Simulation summary

[r2SCAN meta-GGA] Nb9Bi (space group P4/nmm), (001) surface: γ_surf = 0.1 J/m2